DFT results

Crystal, Symmetry, System, Functional, Remark, Result, experimental value
orthorhombic Ag2K2GeS4(001) surface, Fddd, 20.7 Å film, HSE06, -, electron affinity 2.5 eV, -
orthorhombic GaIn3Hf8C4, Imm2, -, r2SCAN, -, mean distance from In to its 12 nearest neighbours 3.203 Å, -
tetragonal Bi3Pd12Zr, P4/mmm, "Kr_{i}^× defect, 32-atom cell, from the pure elements", SOGGA, doubtful: it includes the strain energy of another functional's geometry, defect formation energy 5.1 eV, -
Sn3Ge2Se10, P-3m1, "Pb substituting for Sn (site 2 of 2), 1 in 9", HSE06, -, density of states within about 0.4 eV of the Fermi level 0.249 states/eV per atom, -
monoclinic Al2In3PSb4, Cm, "Si_{In} defect (site 2 of 3), 1 in 9", SCAN, doubtful: it includes the strain energy of another functional's geometry, substitution energy 1.3 eV, -
triclinic PbAuNaTe2, P-1, "Sr_{Pb} defect, 1 in 6", TM, doubtful: it includes the strain energy of another functional's geometry, substitution energy -2.8 eV, -
delafossite CuYO2, R-3m, "Mn_{Cu} defect, 1 in 7", HSE06, -, substitution energy -0.3 eV, -
trigonal Mo2Ta2S7Te, P3m1, "v_{S}^× defect (site 7 of 7), 36-atom cell", rev-vdW-DF2, -, density of states within about 0.4 eV of the Fermi level 0.447 states/eV per atom, -
In8P7As, Pmmm, "neutral Li interstitial, 32-atom cell, from the pure elements", PBEsol, -, defect formation energy -0.6 eV, -
triclinic Al3GaIn2Sb6, P1, "Ga_{In}^× defect (site 2 of 2), 36-atom cell", PBEsol, -, calculated widest gap near the Fermi level 0.480 eV; calculated gap between filled and empty levels 0.480 eV, -
cubic perovskite NbBaO3, -, "Ge_{Nb} defect, 1 in 8", r2SCAN, -, lattice constant a 4.079 Å; mean distance from the doped site to its 6 nearest neighbours 1.946 Å; change in volume per atom -1.521 %, -
monoclinic Ta4Se3S5, Cm, -, r²SCAN+D3(BJ), -, bulk modulus 45 GPa, -
monoclinic ZrGeO4(010) surface, P21/c, 4.7 Å film, PBEsol, -, surface energy 1.1 J/m², -
hexagonal SnAuSc(10-10) surface, P63mc, 7.8 Å film, AM05, -, work function 4.2 eV, -
rhombohedral PtTe, R-3m, "Ir_{Pt} defect, 1 in 14", MS-B86bl, doubtful: it includes the strain energy of another functional's geometry, substitution energy 1.0 eV, -
Mn2Rh6B, Fm-3m, "neutral B interstitial, 36-atom cell", r2SCAN, -, largest shift of a host atom 0.219 Å, -
trigonal Mn3Nb6O11, P-3m1, "v_{Mn}^× defect (6-fold site), 40-atom cell", r2SCAN, not the ground state, mean outward shift of the defect site's first shell of neighbours 0.113 Å; largest shift of a host atom 0.115 Å, -
rhombohedral InAu6, R-3, -, v2-sregTM, -, calculated band gap 0.0 eV, -
BeZnS2, -, "(010) film, about 7 Å thick ({110} on the underlying cubic axes), with Te for the outermost S", HSEsol, -, ionization potential 5.7 eV, -
Cs2BaCd2S4, C2/m, -, B1WC, -, calculated band gap 2.8 eV, -
TiV2, -, "(110) film, about 9 Å thick, with Sc for the outermost Ti", PBEsol, -, mean distance to the nearest neighbour 2.434 Å; height between the outermost atoms 7.232 Å; distance from a replaced site to the nearest atom of the rest of the film 2.817 Å, -
monoclinic BiScK2Te4, P2/m, "I_{Te} defect (next to 2 Bi, 3 K and 1 Sc), 1 in 16", r2SCAN, doubtful, substitution energy 0.4 eV, -
tetragonal TaNa3S4(100) surface, I-42m, 12.3 Å film, HSE06, -, surface energy 0.4 J/m², -
orthorhombic GeO, Pca21, "P_{O} defect, 1 in 16", LC-ωPBE, doubtful, calculated widest gap near the Fermi level 5.340 eV, -
tetragonal BiGaPt2Zr2(110) surface, I-42d, 8.9 Å film, PBEsol, -, work function 4.0 eV, -
trigonal PtSn2HfS8, P3m1, "Sn_{S}^× defect (site 7 of 8), 36-atom cell", HSE06, -, calculated gap between filled and empty levels 0.406 eV, -
tetragonal Cs2SCl4Br2(101) surface, I4/mmm, 11.9 Å film, PBEsol, -, calculated band gap 2.1 eV, -
cubic V(001) surface, Pm-3n, 11.2 Å film, HSE06, -, work function 4.3 eV, "V (bcc, Im-3m): work function = 4.3 eV (photoelectric emission)"
tetragonal Al6TiSc, P4/mmm, "v_{Ti}^× defect, 64-atom cell, from the pure elements", r2SCAN, -, defect formation energy 1.5 eV, -
orthorhombic SnCa2O4, Imma, "Ga_{Sn} defect, 1 in 4", r2SCAN, "doubtful: the moment doesn't fit the electron count, so bands are partly filled on this k-mesh", net spin moment of the cell 0.899 μB; largest spin moment on one atom 0.155 μB, -
WNbS3Se, -, "Bi_{Se} defect in a sheet, 1 in 6", HSE06, -, density of states within about 0.4 eV of the Fermi level 0.271 states/eV per atom, -
monoclinic Mo4TaS10, Cm, -, HSE06+D3(BJ), -, density of states within about 0.4 eV of the Fermi level 0.160 states/eV per atom, -